{"compound": "mono-H-terminated Si(100)-(2×1) (one H bonded to each dimer atom)", "system": "etch step (*Si)Si(OH)3 + HF(g) → *SiH + SiF(OH)3(g) (HF breaking the last Si-Si back bond; once the site has reacted with 2 H2O), periodic surface cell, 1.18 nm² in area", "method": "ωB97M-V//r²SCAN+rVV10 with a CCSD(T) cluster correction", "remark": "not checked against measurements", "adsorption energy before reaction (negative if bound) [eV]": -0.41, "reaction energy (from the separated reactants to the separated products) [eV]": -1.53, "reaction energy (from the separated reactants to the adsorbed products, before desorption) [eV]": -1.97, "desorption energy of the gaseous product [eV]": 0.44}
{"compound": "amorphous SiO2 with an areal OH density of 4.1 groups/nm²", "system": "reaction OH* + MeSO3H → O3SMe* + H2O (surface group's replacement), slab model with a 1.45 nm² lateral cell", "method": "r²SCAN+rVV10", "remark": "not checked against measurements; one patch of a glass that a learned potential made", "adsorption energy before reaction (negative if bound) [eV]": -1.13, "reaction energy (from the separated reactants to the separated products) [eV]": -0.38, "reaction energy (from the separated reactants to the separated products, at the best site found) [eV]": -0.46, "reaction energy (from the separated reactants to the adsorbed products, before desorption) [eV]": -0.97, "desorption energy of the gaseous product [eV]": 0.59}